Simulation summary

* tetragonal TiWO<sub>5</sub> in I4mm: PET-OMAD-S (machine-learned potential) (remark: without LO-TO splitting) highest optical phonon frequency at Γ 1010 cm^-1
* GeSn2N4 in P21/m: DFT-LDA mean bond length between the Sn site and its 4 nearest neighbours 2.004 Å
* orthorhombic AlIn<sub>2</sub>GaAs<sub>2</sub>Sb<sub>2</sub> in Pmm2: GGA-PBEsol volume 28.5 Å3/atom
* O2-LiCoO2 in P63mc, -2.25% biaxial strain in the (0001) plane: GW (G₀W₀@PBE) computed energy gap 2.24 eV